Computed values

| Formula | Space group | System | Method | Remark | Result |
|---|---|---|---|---|---|
| Ti(CH3CH(CH3)O)4 adsorbed on N/Ti-terminated TiN(100) | - | - | rev-vdW-DF2 | - | adsorption zero-point energy difference, adsorbed minus free state 0.01 eV; q_Bader(ads) -0.84 e; change in work function due to adsorption of one adsorbate per 1.34 nm² -0.67 eV; top harmonic vibrational frequency of the adsorbed species 3028 cm-1 |
| HN(CH3)2 adsorbed on Al-terminated Al3Ti(110) | - | - | RPBE//rev-vdW-DF2 | the same calculation in rev-vdW-DF2 missed its lab check on binding energies | harmonic free energy of adsorption at 10 Pa and 200 °C 0.77 eV; harmonic free energy of adsorption at 10 Pa and 300 °C 1.02 eV; harmonic free energy of adsorption at 10 Pa and 400 °C 1.27 eV |
| iron monoaluminide (FeAl) | #221 | cleavage fracture on (110) planes, cut between atomic planes 2.01 Å apart, with Fe and Al outermost on both sides | r2SCAN | not checked against measurements; a lower, probably false magnetic state was set aside | ideal work of separation to form two surfaces relaxed with (1×1) periodicity 4.83 J m-2; sum of the unrelaxed surface energies of the two cleavage faces (γ1 + γ2) 5.28 J m-2; critical cleavage stress σc for rigid separation 38.2 GPa; opening δ at σ_max 0.6 Å; unrelaxed work of separation per bond broken 0.47 eV |
| HCl adsorbed on Rh(111) with a precoverage of 7.9 CO nm⁻² | - | 1.01 nm² cell | rev-vdW-DF2 | - | d(Cl_ads–Rh_surf), shortest 2.49 Å; length of the Cl–H bond in the adsorbed state 1.35 Å |
| gaseous IrI2⁺ | - | triplet, cation of: iridium diiodide | PBE0-D3(BJ)//ωB97X-D3(BJ) | the singlet is spin-contaminated, so the true gap is probably about twice this; a ground state's spin is unsure | singlet energy relative to the triplet (without ZPE) 0.18 eV |
| bare Cu(111) | - | reaction [C4H9S]* + AlCl3 → Cl* + [C4H9S]AlCl2* at a full inhibitor layer of butanethiol (bound by BuSH → C4H9S* + ½ H2; 6.1 per nm²), less one molecule per cell,, 1.48 nm² cell, gas at 10 Pa | transition-state theory on optB88-vdW//r2SCAN+rVV10 | not checked against measurements; from a constrained structure, not a true saddle; the product can fall back, so it assumes a further step that takes 1 s; the top may be a constrained point on the way into the layer; with estimated vibrations | common logarithm of the net per-site reaction rate in s⁻¹ at 150 °C, competition from other reactions ignored -0.3; common logarithm of the net per-site reaction rate in s⁻¹ at 250 °C, competition from other reactions ignored -2.6; common logarithm of the net per-site reaction rate in s⁻¹ at 350 °C, competition from other reactions ignored -4.1 |
| molybdenum disilicide (MoSi2) | #139 | C11b structure, in biaxial tension in (110), equal strains in the plane, free along its normal | r2SCAN | not checked against measurements; in r2SCAN an instability sets in before the peak | theoretical biaxial strength at the first true-stress peak 34.6 GPa; biaxial engineering strain ε_peak corresponding to the peak stress 14 %; ideal-strength-to-biaxial-modulus ratio 0.060 |
| gaseous TaCl3(NEtMe)⁻ | - | singlet, anion of: trichloro(ethylmethylamido)tantalum | ωB97X-D3(BJ) | a ground state's spin is unsure | zero-point energy 3.082 eV |
| monoclinic (P21/c) Hf0.5Zr0.5O2 with Al on 12.5% of the cation sites and F on 6.25% of the anion sites | - | stress-free, one quasi-random Hf14Zr14Al4O60F4 cell | PBEsol | not checked against measurements | tr(ε∞)/3 4.80 |
| monoclinic (P21/c) HfO2 with Er on 12.5% of the cation sites and compensating vacancies on 3.12% of the O sites | - | stress-free, one quasi-random Hf28Er4O62 cell | HSE06 | not checked against measurements; 4f levels left out | calculated Eg (counting any defect levels) 5.3 eV |
| gas-phase dissociative ionization e⁻ + MoCp2F2 → MoCpF2⁺ + Cp + 2 e⁻ | - | - | PBE0-D3(BJ)//ωB97X-D3(BJ) | not checked against measurements; a ground state's spin is unsure | thermodynamic energy threshold E_thr at 0 K 9.44 eV |
| gas-phase dissociation Ti(OiPr)3⁻ → Ti(OiPr)2 + OiPr⁻ | - | - | ωB97M-V//ωB97X-D3(BJ) | not checked against measurements | dissociation energy (T = 0 K) 3.09 eV |